formula	symmetry	case	method	remark	result
PdPtMnTe6	P312	-	r²SCAN	doubtful: it includes the strain energy of another functional's geometry	formation energy from the elements -0.36 eV atom⁻¹
MnIr₂Al₄	R3̄m	-	MACE-MPA-0 (machine-learned potential)	-	C44 60.13 GPa; Voigt-Reuss-Hill Poisson ratio ν_VRH 0.296; aggregate compressional wave velocity V_P 5.456 km s⁻¹; polycrystalline transverse sound velocity 2.937 km s⁻¹; θ_D^el 395.5 K
TiCo	Pm3̄m	+2% biaxial strain in the (110) plane, other dimensions held	MACE-MPA-0 (machine-learned potential)	-	strain energy 11.34 meV per atom; ⟨σ_∥⟩ (tension positive) 6.566 GPa
UHg₂	P6/mmm	+3.6% biaxial strain in the (0001) plane	HSE06	-	calculated band-gap energy 0.00 eV
Sn₃PtSSe₇	Cm	-	r2SCAN+rVV10	-	electron band mass 0.46 mₑ
Li3AgLu4S8	P-3m1	-	LDA	-	cell volume per atom 18.5 Å^3/atom
ordered Hg₀.₅Zn₀.₅S₀.₇₅Te₀.₂₅	R3m	+1% biaxial strain in the (11-20) plane	SOGGA	-	strain energy 1.150 meV per atom; ⟨σ_∥⟩ (tension positive) 0.909 GPa
ordered Ga₀.₂Al₀.₈As₀.₈Sb₀.₂	Imm2	+1.5% biaxial strain in the (001) plane, other dimensions held	r²SCAN	-	calculated band-gap energy 1.25 eV
Hg₂ZnSb₂	P3m1	-1% biaxial strain in the (0001) plane	r²SCAN	-	strain perpendicular to the (0001) plane 0.960 %
Sr₂CuPd₃P₄	P4̄m2	+1.5% biaxial strain in the (001) plane	r²SCAN	-	⟨σ_∥⟩ (tension positive) 2.016 GPa
V7Mo	I4/mmm	-	PBEsol	-	DOS near E_F (about ±0.2 eV) 1.515 states/eV per atom
LaRu₃Ni₂	P6/mmm	-	LDA+SOC	-	DOS near E_F (about ±0.2 eV) 1.159 states/eV per atom
CoAlNO	Pmc2₁	-	r²SCAN	not the ground state	formation energy from the elements -1.46 eV atom⁻¹
CAl₄Cl₆O	R3m	-	HSE06+BSE	-	E_b^exc of the direct-exciton ground state 1.527 eV; excitation energy of the lowest-lying bright excitonic state 2.038 eV
Li₄Zn₃	I4/mmm	-	PBEsol	-	DOS near E_F (about ±0.2 eV) 0.335 states/eV per atom
Li₄UO₅	I4/m	+0.75% biaxial strain in the (001) plane	r²SCAN	-	calculated minimum direct energy gap 2.394 eV